PET-OMat-S (machine-learned potential) run on Hf₅CoSn₃ in P6₃/mcm finished: formation energy per atom = -0.4 eV/atom
PBEsol run on PdPtNi₆ in Pmm2 finished: density ρ = 11.69 g/cm³, avg. NN distance rNN = 2.486 Å, a = 4.153 Å, b-axis length = 5.075 Å, c-axis length = 4.405 Å, mean distance d_avg of the 12 nearest atoms from the Pd site = 2.553 Å
HSE03 run on Gd₂EuO₃ in Imm2, uniaxial strain ε = +4.5% along [100] finished: theoretical band gap = 0.0 eV
PBE run on SnBiSbTe₄, two-dimensional (2D) nanosheet, uniaxial strain of +3% in the sheet plane, transverse to the shortest primitive vector, no Poisson relaxation finished: EA = 4.6 eV
mBJ run on ScInSi₂O₇ in C2, external pressure of 3 GPa finished: hole conductivity effective mass (directional harmonic mean) = 2.671 m₀
LDA (VWN) run on ordered SnS₀.₅Te₀.₂₅Se₀.₂₅ in Pm, (001) biaxial strain, ε = +2.4% finished: theoretical band gap = 0.7 eV
PET-MAD-S 1.6 (machine-learned potential) run on PbCuPF in P4/mmm finished: formation energy per atom = -0.7 eV/atom
PBE run on CsYZn₈ in C2/m finished: average DOS within approximately ±0.2 eV of the Fermi level = 0.410 states/eV per atom